C18H28N2O9 (space group C2, #5)
functional: r2SCAN+rVV10
energy above hull: 223 meV/atom
cohesive energy: 4.56 eV/atom
density: 1.41 g/cm³

wülfingite (zinc(II) hydroxide)
functional: r2SCAN shifted to the HSE06 gap
onset of direct absorption at 1 per μm: 5.03 eV
computed onset above band gap: 0.04 eV
onset of direct absorption at 10 per μm: 5.70 eV
direct absorption at 589 nm: 0.00 per μm
efficiency of an ideal solar cell 0.5 μm thick by direct absorption: 0.0 %